First-principles data

Q: What does optB88-vdW on rev-vdW-DF2 geometries give for an ordered monolayer of the carboxylic acid C9H18O2 (R-COOH → RCOO* + ½ H2, R = octyl) on bare Ni(111) (5.5 molecules per nm², 2 per cell) (remark: not checked against measurements; uncertain by about 0.2 μB)?
A: The change in the ferromagnetic slab's spin moment on coating is 0.1 μB per molecule.

Task: estimate the r2SCAN+rVV10 on rev-vdW-DF2 geometries result for an ordered monolayer of the carboxylic acid C12H24O3 (R-COOH → RCOO* + ½ H2, R = 11-hydroxyundecyl) on pristine Co(0001) (4.76 molecules per nm², 1 per cell) (remark: not checked against measurements; uncertain by about 0.2 μB).
Answer: change in the ferromagnetic slab's spin moment on coating 0.2 μB per molecule